amorphous mixed oxide of indium, gallium and zinc in the atomic proportions 3:1:2, O atom (bonded to 3 In and 1 Zn at 1.92 to 2.25 Å), pristine, quenched model 6 by LAK on r²SCAN geometries (remark: such values missed their lab check; a learned potential made the glass) → quadrupole coupling C_Q of ¹⁷O -1.90 MHz
H-terminated Si(100)-(2×1) (one H per dimer atom), cell's unreacted Si-H bonds (7, held in place) around the step Si-H* + HfCl4 → Si-HfCl3* + HCl, A_cell = 1.2 nm² by PBEsol Born charges (remark: not checked against measurements; the product may have lower forms; rough, from few k-points) → summed infrared intensity of their stretches (after the step, field normal to the surface) 50 km/mol
amorphous Si3N4 bearing 4.3 fluorine atoms and 4.3 NH groups per square nanometer, reaction N-H* + MoF6 → N-MoF5* + HF, slab cell with a surface area of 1.16 nm² by r²SCAN+rVV10 (remark: its edge-sharing tetrahedra may be unusually reactive; one patch of a glass that a learned potential made; the slab has a lower form) → length of the new Mo-N bond in the product 1.89 Å
InGaZnO4 [P2/m], vacancy of In next to interstitial H, Ga and Zn ordered in rows, charge -2, on the In site with 6 O at 2.15 to 2.21 Å by r2SCAN → Bader charge of O (one atom 1.5 Å from the defect's centre) -1.30 e, Bader charge of O (mean over 4 atoms 2.5 Å from the defect's centre) -1.29 e, Bader charge of In (mean over 2 atoms 2.9 Å from the defect's centre) 1.94 e, Bader charge of O (mean over 2 atoms 3.0 Å from the defect's centre) -1.28 e, Bader charge of Zn (one atom 3.1 Å from the defect's centre) 1.33 e, Bader charge of In (one atom 3.2 Å from the defect's centre) 1.94 e
N dangling bond (back-bonded to two Si) near the SiO2/Si3N4 interface, at a depth of 6.0 Å in amorphous Si3N4 from interface 2 by TASK (remark: one site in one model; one charge is only metastable; the glass itself may hold the carrier; the same calculation in HSE06 missed its lab check) → transition level above valence band of amorphous Si3N4 (+1/0) -0.73 eV
gas-phase dissociative electron attachment e⁻ + CuMe2 → CuMe⁻ + CH3 by PBE0-D3(BJ)//ωB97X-D3(BJ) (remark: not checked against measurements; the double hybrid and the other functionals disagree) → thermochemical threshold energy at 0 K 0.83 eV
initially bare W(110), after adsorbing 28.3 O per nm², removal of one surface atom as WO3(g), 0.85 nm² cell by RPBE//r²SCAN+rVV10 (remark: not checked against measurements; a rebuilt layer, which a real surface needn't reach; an upper bound) → removal energy (at the easiest site found, with any ligands taken from the surface) 4.50 eV
gaseous Si(NH2)⁺, singlet, cation of: amidosilicon by ωB97X-D3(BJ) → harmonic wavenumber (mode 1 of 6 in ascending order) 570 cm-1, harmonic wavenumber (mode 2 of 6 in ascending order) 664 cm-1, harmonic wavenumber (mode 3 of 6 in ascending order) 1000 cm-1, harmonic wavenumber (mode 4 of 6 in ascending order) 1548 cm-1, harmonic wavenumber (mode 5 of 6 in ascending order) 3490 cm-1, harmonic wavenumber (mode 6 of 6 in ascending order) 3566 cm-1
P4mm PbZr0.5Ti0.5O3(001) slab between two NiO2-terminated LaNiO3(001) electrodes held at the same potential, 17 cation planes thick, ending in PbO, ordered alloy, cubic perovskite LaNiO3 strained to fit the film, abrupt single-domain model, planes counted from the interface that the polarization points away from by r²SCAN+rVV10 (remark: not checked against measurements; the electrode is strained by up to 5.1%) → mean cation Bader charge in cation plane 1 1.46 e, mean cation Bader charge in cation plane 2 2.46 e, mean cation Bader charge in cation plane 3 1.41 e, mean cation Bader charge in cation plane 4 2.47 e, mean cation Bader charge in cation plane 5 1.40 e, mean cation Bader charge in cation plane 6 2.46 e
the aqueous cleavage of the Si-Si bond of Si(SiH3)3-SiH3 (a cluster model of silicon) by HF, 3 further explicit waters, etchant at 1 mol/L, associative path by B3LYP-D4/C-PCM (remark: this method missed its lab check) → Gibbs energy rise at 25 °C (between the two points that set ωB97M-V's barrier) 166.4 kJ/mol
amorphous In-Ga-Zn oxide (In:Ga:Zn = 1:1:2), In atom (bonded to 5 O at 2.09 to 2.16 Å), defect-free, quenched sample 2 by r2SCAN (remark: such values missed their lab check, which had only other elements; a learned potential made the glass) → quadrupole coupling C_Q of ¹¹⁵In -179 MHz, field-gradient asymmetry η 0.62
a single Mo adatom at a close-packed step, with Ru in every second site of its edge, of Mo(110) by r²SCAN+rVV10 (remark: this method missed its lab check on barriers; the slab's magnetism may be an artefact; the added element's arrangement is assumed) → hopping barrier on the upper terrace 0.714 eV, hopping barrier along the step's foot 0.696 eV, barrier for descending the step by a hop, from its upper edge 1.078 eV, Ehrlich-Schwoebel barrier by a hop (descent saddle less terrace saddle) 0.873 eV, barrier for descending the step by exchange, from its upper edge 0.524 eV, Ehrlich-Schwoebel barrier by exchange (descent saddle less terrace saddle) 0.319 eV
Cu(111) (clean surface), Br atom (bonded to Al, and to 2 Cu of the surface) of intact adsorbed AlBr3, adsorption density 1.14 nm⁻² by RPBE ΔSCF on r²SCAN+rVV10 geometries (remark: not checked against measurements) → core-level Br 3d5/2 binding-energy shift (relative to Br bonded to Al in gaseous AlBr3, after adding the adsorbate-free surface's work function) -2.69 eV
gas-phase reaction Mo(iPrCp)2H2 → Mo(iPrCp)H2 + iPrCp by PBE0-D3(BJ) (remark: not checked against measurements; a ground state's spin is unsure) → bond dissociation enthalpy at 298 K 477.3 kJ/mol, reaction entropy at 298 K and 1 bar 266 J/(mol K)
Ru2Al3 intermetallic [I4/mmm, tetragonal], single-crystalline, (111) top surface, in-plane current with I ⟂ [1-10], specularity parameter p = 0 at all surfaces by r²SCAN + a Boltzmann size-effect model (remark: not checked against measurements; its bulk resistivity comes from a calculation that missed its lab check) → square-wire resistivity at 295 K (5 nm wide) 102 μΩ cm, square-wire resistivity at 295 K (10 nm wide) 59.8 μΩ cm, square-wire resistivity at 295 K (20 nm wide) 39.3 μΩ cm
the reaction Ru(dmpd)* + O* → Ru* + CH3C(CH2)CHC(CH2)(CH3)O* on Ru(10-15), dmpd: 2,4-dimethylpentadienyl by optB88-vdW//rev-vdW-DF2 (remark: the same calculation in rev-vdW-DF2 missed its lab check; a much lower path may exist; an earlier saddle may be higher) → activation barrier from the separately adsorbed reactants 2.22 eV
amorphous mixed oxide of indium, gallium and zinc in the atomic proportions 1:3:2, O atom (bonded to 3 Ga; 3.77 Å from the defect) at interstitial H (charge -1; as a hydroxyl; nearest metals Ga at 2.4 Å, Zn at 2.5 Å, In at 3.1 Å, Ga at 3.4 Å and Zn at 3.7 Å) by HSE06 on r²SCAN geometries (remark: such values missed their lab check; a learned potential made the glass; it may ionize in a larger cell; metals trap two of the electrons, and in HSE06 such forms are almost never as stable as charge +1) → quadrupole coupling C_Q of ¹⁷O 6.07 MHz
the reaction SiBr3Cl* → SiBr2Cl* + Br* on Si-terminated tetragonal MoSi2(112) by rev-vdW-DF2 → Si-Br distance in the transition state (breaking bond) 2.29 Å, magnitude of the transition state's imaginary frequency (rigid slab) 75 cm-1, net Bader charge on the adsorbate in the transition state -0.29 e, zero-point correction to the forward barrier -0.02 eV
gaseous Mo(CO)5⁻, doublet, anion of: pentacarbonylmolybdenum by ωB97X-D3(BJ) → zero-point energy 1.098 eV
splitting of Al(CH3)Cl2* into co-products AlCl2* and CH3* on the (111) face of nickel by optB88-vdW//rev-vdW-DF2 (remark: the same calculation in rev-vdW-DF2 missed its lab check; no saddle, as the path falls straight to the products) → energy of the proposed path's top relative to the gas-phase reactant -1.50 eV
reaction MoO2ClI(g) + e⁻ → MoO2Cl⁺(g) + I⁻(g) + e⁻ by CCSD(T)//ωB97X-D3(BJ) (remark: not checked against measurements; some of this molecule's thresholds have a large triples correction) → thermochemical threshold energy at 0 K 9.20 eV
the aqueous cleavage of the Si-N bond of Si(OH)3-NH2 (a cluster model of silicon nitride) by acid hydrolysis with H3O⁺, no further explicit waters, etchant at 1 mol/L, associative path by r²SCAN-D4/SMD//B3LYP-D4 (remark: this method missed its lab check; with so few waters the separated reactants lie too high, so the etchant seems too reactive) → Gibbs energy of the reactant complex relative to the separated reactants (25 °C) -72.5 kJ/mol, Gibbs energy of the first transition state relative to the separated reactants (Si-O forms, 25 °C) -66.3 kJ/mol, Gibbs energy of the intermediate relative to the separated reactants (adduct, 25 °C) -68.0 kJ/mol, Gibbs energy of the second transition state relative to the separated reactants (Si-N breaks and H transfer, 25 °C) 0.7 kJ/mol, Gibbs energy of the product complex relative to the separated reactants (25 °C) -141.6 kJ/mol
HF-induced Si–Si bond breaking in water at a SiH(OH)-Si edge position of the H-passivated Si10 cage mimicking Si(100), associative attack at 1 molar etchant, with 3 more water molecules included explicitly by PBE0-D3(BJ)/SMD//B3LYP-D4 (remark: this method missed its lab check; in ωB97M-V/SMD it lies below a neighboring minimum, so is no barrier from that side) → Gibbs energy of the first transition state relative to the separated reactants (Si-F forms and 2 H transfers, 25 °C) 51.5 kJ/mol
amorphous SiN:H network in which H makes up 20% of the atoms (Si44N62H26 cell), reaction Si-N + HBr → Si-Br + H-N of one molecule with one Si-N bond, single typical site: bond length 1.74 Å, Si under attack with 4 N neighbors, departing N with 3 Si neighbors and angles to the bond of 116° and 126° by PBE0-D3(BJ) on r²SCAN+rVV10 geometries (remark: the glass is a bond-switching model) → calculated gap of the cell at Γ (before the molecule comes) 6.01 eV